First-principles data

compound; space group; functional; remark; electron effective mass m* [m_e]
ordered Hf₀.₅Zr₀.₅O₂; Pm, #6; DFT-PBEsol; doubtful; 1.19